formula & case & functional & remark & net Rh growth per cycle (400 °C) [atoms/nm²] \\
\hline
thermal ALD of Rh on Rh(100) using sequential pulses of CpRh(C2H4)2, O2 and H2 & doses: 10 Pa for 2 s then 100 Pa for 10 s then 100 Pa for 10 s, with 5 s purges & a mean-field microkinetic model on RPBE//rev-vdW-DF2 (worse than guessing on published processes) & this model missed its lab check; the precursor already loosens a ligand as it lands; the model has no sink for the precursor's carbon, so any that stays limits growth; saturation is unsure, as dense layers rebuild the surface; etching; that may be false, as this functional puts deposition too far uphill; the outcome rests on a by-product's vapour pressure, which is very unsure; etching may be this functional's error & -0.82 \\